RPBE-D3//r²SCAN+rVV10 predicts that AlMe2Cl adsorbed on bare Ge(100), with buckled dimers (p(2×2)) (coverage 0.78 per nm², intact) (remark: the same calculation in r2SCAN+rVV10 missed its lab check; counts from the monomer, though the vapour can be largely dimers; at best metastable, as a reacted form is lower in r2SCAN+rVV10) has an adsorption energy (negative if bound) of -1.19 eV.